Computed values

Q: What does r2SCAN+U give for Nb4TiO5 (P4/m, #83)?
A: The bulk modulus B is 252 GPa.

Q: What does r2SCAN+U give for MoZnBa2O6 (Fm-3m, #225)?
A: The bulk modulus B is 141 GPa.

Task: estimate the r²SCAN result for Zr4HfThGe2O16 (P2, #3).
Answer: bulk modulus B 195 GPa

Task: estimate the r²SCAN result for zinc-blende GeSi.
Answer: bulk modulus B 84 GPa

Q: What does r²SCAN give for Ga4OSe4 (P2/m, #10)?
A: The bulk modulus B is 19 GPa.

Task: estimate the r2SCAN+U result for Cu3SrGe4O12 (Im-3, #204).
Answer: bulk modulus B 230 GPa

Task: estimate the r2SCAN+rVV10 result for Bi6CdTe4 (P3m1).
Answer: bulk modulus B 34 GPa

Task: estimate the r²SCAN result for CoS (F-43m, #216).
Answer: bulk modulus B 69 GPa

Task: estimate the r2SCAN+rVV10 result for YSi3O (P-3m1, #164).
Answer: bulk modulus B 107 GPa

Task: estimate the r²SCAN result for CoNiBe2 (P4/mmm).
Answer: bulk modulus B 207 GPa

Q: What does r²SCAN give for Mg4FeRh5 (P4/mmm)?
A: The bulk modulus B is 141 GPa.

Q: What does r²SCAN give for Ru16Ge7Si9 (R3, #146)?
A: The bulk modulus B is 205 GPa.

Q: What does GGA-PBEsol give for MoNb2Zr3O (Fd-3m, #227)?
A: The bulk modulus B is 165 GPa.

Q: What does r2SCAN+U give for AlCoO3 (R3c, #161)?
A: The bulk modulus B is 263 GPa.

Task: estimate the r²SCAN result for Tc2MoHf (Fm-3m, #225).
Answer: bulk modulus B 247 GPa

Task: estimate the r²SCAN result for Pd6YCaB (F-43m, #216).
Answer: bulk modulus B 139 GPa

Task: estimate the r²SCAN result for TiGaCaN3 (Cc, #9).
Answer: bulk modulus B 148 GPa

Task: estimate the r²SCAN result for BiLaO4 (Cmc2_1, #36).
Answer: bulk modulus B 109 GPa

Q: What does r²SCAN give for Sr3Ti2SiB6O18 (P-1, #2)?
A: The bulk modulus B is 126 GPa.

Task: estimate the r²SCAN result for Nb4C3O2 (P-3m1, #164).
Answer: bulk modulus B 103 GPa

Q: What does r²SCAN give for YAsO3 (P2_1/c, #14)?
A: The bulk modulus B is 97 GPa.

Task: estimate the r²SCAN result for BeIr2LaSi (I4mm, #107).
Answer: bulk modulus B 120 GPa

Task: estimate the r²SCAN result for Nd3CaTe4 (R-3m, #166).
Answer: bulk modulus B 54 GPa

Q: What does r²SCAN give for Ga2Sr2O5 (Ima2, #46)?
A: The bulk modulus B is 133 GPa.

Task: estimate the r²SCAN result for CrCoB8 (P2/m).
Answer: bulk modulus B 263 GPa

Task: estimate the r²SCAN result for HfSi2 (Fddd, #70).
Answer: bulk modulus B 141 GPa

Q: What does r²SCAN give for YBaKRbSe3I (P2_1/m, #11)?
A: The bulk modulus B is 25 GPa.

Q: What does r2SCAN+U give for NiCs5O4 (Pbca, #61)?
A: The bulk modulus B is 18 GPa.

Q: What does r²SCAN give for Hf3Ge2 (P4/mbm, #127)?
A: The bulk modulus B is 143 GPa.

Q: What does r2SCAN+rVV10 give for TaCs3Te4 (Pnma, #62)?
A: The bulk modulus B is 13 GPa.

Q: What does r2SCAN+rVV10 give for Y2LaSr2Se4I2 (P3m1, #156)?
A: The bulk modulus B is 36 GPa.

Task: estimate the r²SCAN result for Cu3AgP8 (P21).
Answer: bulk modulus B 87 GPa